DFT results

Calculations on ordered Ga₀.₅Al₀.₅As (P4̄m2, no. 115) with PBEsol yield a mean atomic volume of 22.8 Å³ per atom.